## Cs3La2DySe6 [C2/m]
HSE06 results
remark: 4f levels left out
calculated minimum direct band gap: 3.07 eV

## GeIrS [P21/c]
r²SCAN results
calculated minimum direct band gap: 1.35 eV
calculated band gap with SOC: 0.98 eV

## TlP5 [Pmc21]
HSE06 results
calculated minimum direct band gap: 1.89 eV
calculated band gap with SOC: 1.68 eV
calculated minimum direct band gap with spin-orbit coupling: 1.84 eV

## K2AtBr [R-3m]
HSE06 results
calculated minimum direct band gap: 4.06 eV
calculated band gap with SOC: 3.15 eV
calculated minimum direct band gap with spin-orbit coupling: 3.15 eV

## CsFeCr2O8 [P-3]
r2SCAN+U results
calculated minimum direct band gap: 2.33 eV

## C10H9NO5S [P-1]
HSE06 results
calculated minimum direct band gap: 4.72 eV
calculated band gap with SOC: 4.72 eV

## BaZnMnTe3 [Cmcm]
HSE06 results
calculated minimum direct band gap: 1.68 eV
calculated band gap with SOC: 1.61 eV

## Ga2AlTe3 [C2/m]
HSE06 results
calculated minimum direct band gap: 1.97 eV
calculated band gap with SOC: 1.85 eV
calculated minimum direct band gap with spin-orbit coupling: 1.90 eV

## V2O2F3 [P-1]
r2SCAN+U results
calculated minimum direct band gap: 0.72 eV

## Pb3Te2Cl2 [C2/m]
HSE06 results
calculated minimum direct band gap: 1.56 eV
calculated band gap with SOC: 0.84 eV
calculated minimum direct band gap with spin-orbit coupling: 0.84 eV

## Rb6BaI8 [Fm-3m]
HSE06 results
calculated minimum direct band gap: 5.05 eV
calculated band gap with SOC: 4.71 eV
calculated minimum direct band gap with spin-orbit coupling: 4.71 eV

## CaNiH4 [Cmcm]
HSE06 results
calculated minimum direct band gap: 1.21 eV

## Cs2PbO3 [Cmcm]
r²SCAN results
calculated minimum direct band gap: 2.05 eV
calculated band gap with SOC: 2.06 eV

## hafnium(IV) sulfide [R-3m]
GW (G0W0 from r2SCAN) results
calculated minimum direct band gap: 3.05 eV
quasiparticle weight at the valence band maximum: 0.76
spectral weight of the quasiparticle peak at the CBM: 0.78
calculated band gap with SOC: 2.14 eV
calculated minimum direct band gap with spin-orbit coupling: 3.05 eV
measured: HfS2 (C6): band gap 1.96 eV (indirect)

## Al2SbAs [I-42d]
HSE06 results
calculated minimum direct band gap: 1.83 eV
calculated band gap with SOC: 1.68 eV
calculated minimum direct band gap with spin-orbit coupling: 1.68 eV

## Rb2MnU3O11 [R-3c]
HSE06 results
calculated minimum direct band gap: 3.09 eV
calculated band gap with SOC: 2.70 eV

## Y3ScS6 [R-3]
r²SCAN results
calculated minimum direct band gap: 2.88 eV

## Ba2InAlSe5 [Cmc21]
HSE06 results
calculated minimum direct band gap: 2.05 eV
calculated band gap with SOC: 1.96 eV

## KNaPdCl6 [P312]
HSE06 results
calculated minimum direct band gap: 2.87 eV
calculated band gap with SOC: 2.78 eV

## potassium tetraselenotungstate [Pnma]
HSE06 results
calculated minimum direct band gap: 1.81 eV
calculated band gap with SOC: 1.79 eV
calculated minimum direct band gap with spin-orbit coupling: 1.79 eV

## Rb2K3AgP2 [P63/mmc]
HSE06 results
calculated minimum direct band gap: 1.21 eV
calculated band gap with SOC: 1.00 eV

## BiZnO2F [P4mm]
HSE06 results
calculated minimum direct band gap: 3.87 eV
calculated band gap with SOC: 2.40 eV
calculated minimum direct band gap with spin-orbit coupling: 3.55 eV

## AgI2 [P-1]
HSE06 results
calculated minimum direct band gap: 1.57 eV
calculated band gap with SOC: 1.41 eV
calculated minimum direct band gap with spin-orbit coupling: 1.45 eV

## SrY2S4 [Cmcm]
r2SCAN+rVV10 results
calculated minimum direct band gap: 1.99 eV
measured: SrY2S4 (orthorhombic, Pnma): band gap 3.1 eV

## SrCeO2I [Cmcm]
HSE06 results
calculated minimum direct band gap: 2.41 eV

## NaLiAl4Si2O10(OH)2 [C2]
HSE06 results
calculated minimum direct band gap: 7.26 eV
calculated band gap with SOC: 7.23 eV

## CsBiBeCl6 [P3]
HSE06 results
calculated minimum direct band gap: 5.16 eV
calculated band gap with SOC: 4.12 eV
calculated minimum direct band gap with spin-orbit coupling: 4.24 eV

## La2MgMoO6 [P21/c]
r2SCAN+U results
calculated minimum direct band gap: 1.64 eV

## Mg2TiGeN4 [Pmn21]
HSE06 results
calculated minimum direct band gap: 4.24 eV
calculated band gap with SOC: 3.97 eV

## C24H31KN4O16 [P-1]
HSE06 results
calculated minimum direct band gap: 3.25 eV
calculated band gap with SOC: 3.25 eV

## AgFe2F8 [C2/m]
r2SCAN+U results
calculated minimum direct band gap: 1.14 eV

## CoFeAlO4 [P4122]
r2SCAN+U results
calculated minimum direct band gap: 2.39 eV